First-principles data

r2SCAN gives a (11-20)-oriented surface of Zr3NbGa2C2 [P3m1] (slab thickness = 8.1 Å) an E_vac − E_F of 2.98 eV.
PBEsol predicts that the (101) surface of Ru2CoAl3 [P4/mmm] (5.6 Å film) has an E_surf of 2.87 J/m2.
rev-vdW-DF2 predicts that Al substituting for Ni in NiSi [Pmmn] (1 in 16) (remark: doubtful: it includes the strain energy of another functional's geometry) has a ΔE_sub of 2.31 eV.
PBEsol predicts that a (11-20)-oriented surface of Cr2GaC [R-3m] (slab thickness = 5.7 Å) (remark: doubtful: differences from other cells or methods may come from unequal k-meshes, smearings or other settings) has a maximum site-projected spin moment of 1.787 Bohr magnetons.
WC gives a neutral Ti vacancy (site 2 of 3) in Ti5TaN6 [C2/m] (36-atom cell) a density of electronic states g(E) within roughly 0.4 eV on either side of the Fermi level of 0.388 states/eV per atom.
PBEsol predicts that Hf4Ta4Mn3Ru5 [P-43m] has an E_f of -0.44 eV per atom.
PBEsol gives Sr2HfSnO6 [I4/m] an ε_s of 23.8.
PBEsol+D3 predicts that a nanosheet of In4S3Se3 [Pm] (1-layer slab) (remark: doubtful) has an E_vac − E_VBM of 5.04 eV.
PBEsol predicts that a neutral Ir vacancy in FeIr4Al3 [P4/mmm] (32-atom cell, from the pure elements) has a formation energy of 1.10 eV.
HSE06 gives a (100)-oriented surface of Ca2Cu2Ga [Immm] (slab thickness = 8.5 Å) a computed energy band gap of 0.00 eV.
r2SCAN+rVV10 gives PdNb2TeSe5 [Cm] a density of 6.519 g/cc, a mean nearest-neighbour distance of 2.548 Å, an a-axis length of 12.90 Å, a unit-cell edge length b of 3.413 Å, a c-axis lattice parameter of 10.48 Å and a β angle of the conventional unit cell of 115.9 deg.
HSE06 gives a W-on-Cu substitution in infinite-layer SrCuO2 [P4/mmm] (on 1 of 8 sublattice sites) a ΔE_sub of -3.26 eV.
r2SCAN gives Au4Ag4Sn [I4/mmm] an a-axis length of 9.030 Å, a c-axis lattice parameter of 3.982 Å, a density of 13.69 g/cc, a mean nearest-neighbour distance of 2.876 Å and a separation of the closest pair of atoms of 2.863 Å.
GAM predicts that Bi substituting for Ge (site 2 of 3) in BaSrGe3 [C2/c] (1 in 18) (remark: doubtful: it includes the strain energy of another functional's geometry) has a ΔE_sub of -0.08 eV.
WC predicts that a (100)-oriented surface of NbPt6Ni2 [C2/m] (slab thickness = 11.0 Å) (remark: doubtful: it includes the strain energy of another functional's geometry) has an E_surf of 2.30 J/m2.
PBEsol gives SrIrIn2Ga2 [Pmma] a mean atomic volume of 21.2 Å³ per atom.
LDA predicts that a (100)-oriented surface of YPtZnAl2 [I4mm] (slab thickness = 12.2 Å) has an E_vac − E_F of 4.41 eV.
When SiO2 (phase not stated) is measured, the band gap is 9.0 eV (indirect). HSE06 gives SiO2 [P6_322] a computed largest energy gap near the Fermi level of 7.296 eV and a computed gap between the highest occupied and lowest unoccupied levels of 7.296 eV.
PBEsol gives a (10-10)-oriented surface of CrGe [P6/mmm] (slab thickness = 14.3 Å) an E_surf of 2.04 J/m2.
HISS predicts that the (11-20) surface of Ba2MgAu6Si [R-3m] (13.5 Å film) (remark: doubtful: it includes the strain energy of another functional's geometry) has an E_surf of 0.65 J/m2.
r2SCAN predicts that a Br-on-Cl substitution in a sheet of SbSeCl (on 1 of 12 sublattice sites) (remark: doubtful) has an electron affinity χ of 4.46 eV.
HSE12s gives a (010)-oriented surface of Mo2Si3C5 [Imm2] (slab thickness = 22.9 Å) an E_vac − E_F of 5.19 eV.
HSE06 gives the (001) surface of RuRh4 [I4/m] (3.8 Å film) a density of electronic states g(E) within roughly 0.2 eV on either side of the Fermi level of 1.046 states/eV per atom.
MS-PBEl gives Ca2MnSbO6 [C2/m] (remark: not the ground state) a maximum site-projected spin moment of 3.647 Bohr magnetons.